Computed values

When a freestanding ZnO thin film with (0001) orientation and 7 cation layers derived from the wurtzite structure (P63mc) (2×2 cell, with 2 × (OH⁻ added on the positive face and H⁺ added on the negative face), doped with 1 Ca for Zn per 36 Å² cell, dopants in the outermost cation layer at the polarization's negative face) is calculated with LDA on r2SCAN+rVV10 geometries (remark: not checked against measurements), the solution energy (taking up rock-salt CaO and giving off wurtzite ZnO) is 0.444 eV per Ca.